DFT results

Task: estimate the r²SCAN result for Sc2Ga2Al (space group #127).
Answer: a-axis lattice constant 6.698 angstrom and c 4.149 angstrom

Task: estimate the HSE result for Cd replacing Cu in rhombohedral perovskite LaCuO3 (25% Cd).
Answer: average DOS within approximately ±0.4 eV of the Fermi level 0.204 states/eV per atom

Q: What does r2SCAN+D3(BJ) give for C replacing N (site 4 of 4) in ZrTi2N3 (space group #164) (1 in 24)?
A: The average DOS within approximately ±0.4 eV of the Fermi level is 0.375 states/eV per atom.

Task: estimate the r²SCAN result for ordered InP0.25Sb0.75 (space group #160).
Answer: average DOS within approximately ±0.4 eV of the Fermi level 0.057 states/eV per atom

Q: What does r²SCAN give for Fe2PdNi (space group #139)?
A: The single-crystal elastic constant C12 is 178.2 GPa, the single-crystal elastic constant C13 is 143.1 GPa, the single-crystal elastic constant C33 is 288.1 GPa, the single-crystal elastic constant C44 is 95.34 GPa, the maximum site-projected spin moment is 3.101 μB and the Poisson's ratio (Hill) is 0.336.

Q: What does PET-MAD-S 1.6 (machine-learned potential) give for LaY5As5P (space group #8)?
A: The polycrystalline shear wave velocity is 3.112 km s⁻¹ and the Debye temperature Θ_D from the average sound velocity is 349.5 K.

Task: estimate the rSCAN result for Mo3As (space group #223).
Answer: enthalpy of formation -0.03 eV per atom

Q: What does r²SCAN give for ScIn2CrO6 (space group #146)?
A: The electron effective mass is 0.39 m_e.

Task: estimate the HISS result for the (110) surface of Nb2VAu (space group P4/mmm) (9.1 Å film).
Answer: workfunction 4.23 eV

Task: estimate the HSE result for a (110) film of Hf5RuRh4 (about 9 Å thick, with Cu for the outermost Rh).
Answer: workfunction 4.05 eV

Q: What does PBE0 give for Tl2PtBr4 (space group #123)?
A: The calculated band-gap energy is 3.01 eV.

Task: estimate the r²SCAN result for Si replacing Ga (site 2 of 3) in Sr2Pt3AuGa4 (space group #21) (1 in 12).
Answer: average DOS within approximately ±0.4 eV of the Fermi level 0.464 states/eV per atom

Task: estimate the HSE result for the (100) surface of GaAl4PSb4 (space group Imm2) (6.4 Å film).
Answer: calculated E_g (direct) 0.866 eV

Q: What does r²SCAN give for the SrAgTaS4(001) surface (space group #11) (7.7 Å film)?
A: The calculated band-gap energy is 2.43 eV.

Task: estimate the HSE result for Sb replacing In in In2Si2O7 (space group #12) (1 in 10).
Answer: calculated widest band gap in the vicinity of the Fermi level 3.288 eV and calculated E_gap (HOMO-LUMO) 3.288 eV

Task: estimate the HSE result for the (110) surface of HfCu4Zn4 (space group I4/mmm) (11.9 Å film).
Answer: workfunction 4.36 eV

Q: What does r²SCAN give for PdIn2 (space group #225)?
A: The average DOS within approximately ±0.2 eV of the Fermi level is 0.359 states/eV per atom and the mean carrier speed at the Fermi energy is 12.27 10⁵ m/s.

Q: What does HSE give for Mg5Pd2Cu (space group #55)?
A: The average DOS within approximately ±0.4 eV of the Fermi level is 0.283 states/eV per atom.

Task: estimate the optPBE-vdW result for the Rb2KOCl(110) surface (space group #63) (3.9 Å film) (remark: doubtful: it includes the strain energy of another functional's geometry).
Answer: specific surface energy 0.34 J/m^2

Q: What does HSE give for Au replacing Ni in ScNi2Al3 (space group #194) (1 in 16) (remark: doubtful: it includes the strain energy of another functional's geometry)?
A: The substitution energy is 0.64 eV.

Q: What does TM give for a neutral missing Pd atom (site 1 of 5) in Y3Pd12Ag (space group #123) (32-atom cell)?
A: The average DOS within approximately ±0.4 eV of the Fermi level is 0.689 states/eV per atom.

Task: estimate the r²SCAN result for the (101) surface of ZrCo2Ni4 (space group I4/mmm) (7.3 Å film).
Answer: average DOS within approximately ±0.2 eV of the Fermi level 0.988 states/eV per atom, electron spin polarization in an energy window around E_F -55.95 % and maximum site-projected spin moment 1.954 μB

Q: What does GGA-PBEsol give for beta-W?
A: The average DOS within approximately ±0.4 eV of the Fermi level is 0.441 states/eV per atom.

Task: estimate the GGA-PBEsol result for Si replacing Ga (next to 2 N) in Ga4NAs3 (space group #38) (1 in 16).
Answer: substitution energy -0.28 eV